DFT results

We ran HSE06+SOC on free carriers (electrons) in B1 yttrium nitride and found that its S (300 K, doping 1e+18 cm⁻³) is -442 μV/K, its S (300 K, doping 1e+19 cm⁻³) is -248 μV/K, its S (300 K, doping 1e+20 cm⁻³) is -89 μV/K and its S (300 K, doping 1e+21 cm⁻³) is -22 μV/K. When hole carriers in BeLiAs [P4/nmm] is calculated with r2SCAN+SOC, the S (300 K, doping 1e+18 cm⁻³) is 497 μV/K, the S (300 K, doping 1e+19 cm⁻³) is 314 μV/K, the S (300 K, doping 1e+20 cm⁻³) is 155 μV/K and the S (300 K, doping 1e+21 cm⁻³) is 38 μV/K. We ran r2SCAN+SOC on hole carriers in ordered In₀.₂₅Ga₀.₇₅N [Cm] and found that its S (300 K, doping 1e+18 cm⁻³) is 524 μV/K, its S (300 K, doping 1e+19 cm⁻³) is 329 μV/K, its S (300 K, doping 1e+20 cm⁻³) is 159 μV/K and its S (300 K, doping 1e+21 cm⁻³) is 83 μV/K. We ran r2SCAN+SOC on hole carriers in anticotunnite magnesium silicide (remark: The undoped crystal's own electrons and holes change the coefficient by 10 μV/K or more up to 10²¹ per cm³ at 300 K, up to 10²¹ at 600 K and up to 10²¹ at 900 K, and the second set's often at heavier doping and lower temperature too. Those values hang on the overlap, and on giving electrons and holes the same relaxation time. r2SCAN can close a real gap) and found that its S (300 K, doping 1e+18 cm⁻³) is 7 μV/K, its S (300 K, doping 1e+19 cm⁻³) is 7 μV/K, its S (300 K, doping 1e+20 cm⁻³) is 9 μV/K and its S (300 K, doping 1e+21 cm⁻³) is 15 μV/K.